Computed values

GGA-PBEsol predicts that tetragonal Cu$_2$LuO$_4$ (I4$_1$/a) has a formation energy of -1.74 eV/atom.

GGA-PBEsol gives tetragonal BiIn$_{10}$Sn$_4$ (I4/m) (remark: without LO-TO splitting) a highest zone-center phonon of 129 cm-1.

r²SCAN+SOC gives tetragonal Te$_4$Zr$_5$ (I4/m) (remark: doubtful: it includes the strain energy of another functional's geometry) a formation energy of -0.96 eV/atom.

r²SCAN gives SrPt2CuSi2 (P-3m1) a density of states within about 0.2 eV of the Fermi level of 0.328 states/eV per atom.

GGA-PBEsol gives a trigonal N$_4$Nb$_2$WZr(11-20) slab (P3m1) (7.4 Å slab) a work function of 3.97 eV.

r²SCAN gives Al substituting for Ga in Mg2AgGaTe4 (I-42m) (1 in 4) a computed widest gap near the Fermi level of 1.779 eV and a computed gap between filled and empty levels of 1.779 eV.

GGA-PBEsol predicts that the (001) surface of alpha-cristobalite SiO2 (P41212) (5.3 Å film) has a computed band gap of 3.39 eV. When bulk SiO2 (amorphous, fused silica) is measured, the band gap is 8.9 eV.

PBEsol+DMFT gives Mn2IrNi3Ga2 (P-4m2) a largest lasting moment of a d shell in the paramagnet of 3.409 μB and a largest instantaneous moment of a d shell of 3.593 μB.

r²SCAN+SOC predicts that an orthorhombic Si$_6$TaTi$_2$(001) slab (C222) (6.5 Å slab) has a surface energy of 2.10 J/m2.

mTASK gives Mo substituting for Co (MoCo) in trigonal AlCo$_2$Si$_2$ (P-3m1) (doped with 5.56% molybdenum) a density of states within about 0.4 eV of the Fermi level of 0.336 states/eV per atom.

OFR2 gives a neutral Ni-site vacancy (VNi) in rhombohedral Fe$_7$Ni (R-3m) (supercell size: 32 atoms) a density of states within about 0.4 eV of the Fermi level of 0.905 states/eV per atom, a spin polarisation near the Fermi level of -3.03 %, a net spin moment of the cell of 70.67 μB and a largest spin moment on one atom of 2.654 μB.

r²SCAN+rVV10+SOC predicts that RbK2I3 (Immm) has an electron effective mass of 0.34 m_e.

r²SCAN predicts that triclinic AgAu$_3$Hg$_4$Se$_4$ (P-1) (remark: doubtful: it relaxed to a cell whose proportions differ from the given one's by over 8%) has an electron effective mass of 0.26 m_e.

GGA-PBEsol gives a (010) film of Ir2MnTe6 (about 8 Å thick (on the ordered crystal's own axes), with Ru for the outermost Ir) a density of states within about 0.2 eV of the Fermi level of 0.566 states/eV per atom, a spin polarisation near the Fermi level of -4.67 % and a largest spin moment on one atom of 3.127 μB.

rev-vdW-DF2 predicts that monoclinic I$_3$NbTe (P2/c) has a volume of 35.1 Å³/atom.

LDA predicts that the (110) surface of Cs2KRhCl6 (Fm-3m) (7.4 Å film) has an ionization potential of 5.37 eV.

PBEsol+DMFT gives orthorhombic Al$_3$Mn (Fmmm) a largest lasting moment of a d shell in the paramagnet of 1.734 μB and a largest instantaneous moment of a d shell of 2.425 μB.

r²SCAN predicts that a tetragonal FeGe$_2$RuSr(100) slab (I-4m2) (4.1 Å slab) has a surface energy of 1.30 J/m2.

r²SCAN gives tetragonal Al$_2$AsBi (I-42d) a volume of 27.1 Å³/atom.

GGA-PBEsol predicts that tetragonal Co$_4$Ga$_5$Rh (P4/mmm) has a magnetic moment of 0.05 μB/atom.

GGA-PBEsol predicts that monoclinic Fe$_2$NS$_3$ (Pm) has a mean distance from N to its nearest neighbour of 1.784 Å and a mean distance from S to its nearest neighbour of 1.991 Å.

HSE06 predicts that Nb3Ru (P4/mmm) has a density of states within about 0.4 eV of the Fermi level of 0.460 states/eV per atom.

r²SCAN gives Ti substituting for Cr (Ti$_{Cr}$) in triclinic CrMoO$_7$V (P-1) (1-in-4 replacement) (remark: doubtful) a computed widest gap near the Fermi level of 1.431 eV.

r²SCAN gives orthorhombic Mg$_3$Pt$_2$Zr (Pmc2$_1$) a lattice constant a of 4.192 Å, a lattice constant b of 8.164 Å, a lattice constant c of 6.541 Å, a density of 8.223 g/cm³, a mean distance to the nearest neighbour of 2.676 Å and a shortest distance between two atoms of 2.624 Å.